First-principles data

Within r²SCAN+rVV10, AlBN2(11-20) [P3m1] (film thickness 8.6 Å) is found to have an ionization energy of 5.3 eV.

As measured, SiO2 (amorphous) has an ionisation energy of 9.4 eV. Within LDA, alpha-cristobalite silicon(IV) oxide(001) [P4_12_12] (film thickness 6.9 Å) is found to have an ionization energy of 8.2 eV.

ordered Mg0.5Zn0.5O(11-20) [P3m1] (film thickness 4.9 Å) was studied in GGA-PBEsol, where its ionization energy equals 5.6 eV.

Within r²SCAN+D3(BJ), a nanosheet of ordered W0.5Mo0.5Se2 [C2/m] (2-layer-thick film) is found to have an ionization energy of 5.3 eV.

When GaN (P63mc) is measured, the ionisation energy is 7.5 eV (p-type; sum of electron affinity and band gap). zinc-blende gallium mononitride(110) (film thickness 8.0 Å) was studied in GGA-PBE, where its ionization energy equals 5.7 eV.

When ZnS (phase not stated) is measured, the ionisation energy is 7.5 eV. Within PBE+D3, the (11-20) surface of wurtzite ZnS [P63mc] (5.7 Å film) is found to have an ionization energy of 6.2 eV.

CaFCl(11-20) [P6_3/mmc] (film thickness 3.9 Å) was studied in PBE+D3(BJ), where its ionization energy equals 8.1 eV.

When AlN (P63mc) is measured, the ionisation energy is 9.5 eV (air-exposed epitaxial film, unchanged after sputter and anneal, synchrotron ARUPS). Within LDA, a nanosheet of aluminium nitride [P-6m2] (4-layer-thick film) (remark: doubtful) is found to have an ionization energy of 5.9 eV.

Within PBE+rVV10L, the (110) surface of rock-salt ScN [Fm-3m] (9.5 Å film) is found to have an ionization energy of 3.4 eV.

Within GGA-PBE, the (11-20) surface of Zn5Se2Te3 [R3m] (6.3 Å film) is found to have an ionization energy of 5.3 eV.

The (11-20) facet of gallium aluminum oxide (GaAlO3) [R3c] (film thickness 9.9 Å) was studied in PBE+D3, where its ionization energy equals 7.0 eV.

A (100) slab of gallium sesquioxide (~12 Å thick, outermost Ga replaced by In) was studied in GGA-PBE, where its ionization energy equals 6.7 eV.

Within HSE06, disilicon dinitride oxide(110) [Cmc2_1] (film thickness 9.4 Å) is found to have an ionization energy of 7.7 eV.

Within PBE+D3(BJ), a sheet of Sn3S5Se [R3] (2 layers) (remark: doubtful) is found to have an ionization energy of 6.6 eV.

Within rev-vdW-DF2, a nanosheet of boron nitride [P-6m2] (2-layer-thick film) (remark: doubtful) is found to have an ionization energy of 6.0 eV.

Hg2ZnTeS2(100) [Imm2] (film thickness 6.4 Å) was studied in r²SCAN, where its ionization energy equals 5.7 eV.

In the lab, In2O3 (Ia-3) shows an ionisation energy of 8.15 eV. Within rev-vdW-DF2, corundum-type diindium trioxide(0001) (film thickness 7.4 Å) is found to have an ionization energy of 6.8 eV.

Within r²SCAN, copper silver sulfide(010) [Cmcm] (film thickness 13.5 Å) is found to have an ionization energy of 4.9 eV.

Within GGA-PBEsol, the (001) surface of LiNbO3 [C2/c] (4.9 Å film) is found to have an ionization energy of 6.3 eV.

In experiments on CuSbS2 (Pnma), the ionisation energy is 4.98 eV (XPS). Within HSE06, the (100) surface of chalcostibite CuSbS2 [Pnma] (9.0 Å film) is found to have an ionization energy of 5.6 eV.

Within GGA-PBEsol, ordered ZnS0.6Se0.4(11-20) [R3m] (film thickness 3.9 Å) is found to have an ionization energy of 6.0 eV.

A sheet of MoSe2 was studied in WC, where its ionization energy equals 5.4 eV.

wurtzite aluminum monophosphide(11-20) (film thickness 9.7 Å) was studied in r²SCAN+D3(BJ), where its ionization energy equals 6.1 eV.

ordered Hg0.2Zn0.8S(11-20) [R3m] (film thickness 7.7 Å) was studied in PBEsol+D3(BJ), where its ionization energy equals 6.0 eV.

Within r²SCAN, the (110) facet of magnesium zinc oxide (MgZn2O3) [Cmc2_1] (film thickness 9.7 Å) is found to have an ionization energy of 5.8 eV.

CuIn2PS2(100) [I-4m2] (film thickness 4.0 Å) was studied in HSE06, where its ionization energy equals 5.7 eV.

A sheet of Bi3SbTe6 was studied in optB86b-vdW, where its ionization energy equals 5.5 eV.

GeSiN2O(010) [Cc] (film thickness 11.3 Å) was studied in GGA-PBE, where its ionization energy equals 6.6 eV.

Within r²SCAN, Na4MgTe2Cl2(100) [I4/mmm] (film thickness 5.9 Å) is found to have an ionization energy of 4.9 eV.

Al2NP(11-20) [P3m1] (film thickness 10.5 Å) was studied in PBE+D3(BJ), where its ionization energy equals 5.0 eV.

A nanosheet of ordered Sn0.5Ge0.5Se2 was studied in SCAN, where its ionization energy equals 6.0 eV.

A sheet of Ga4TeSeS2 [Cm] (1 layer) was studied in rev-vdW-DF2 (remark: doubtful), where its ionization energy equals 5.7 eV.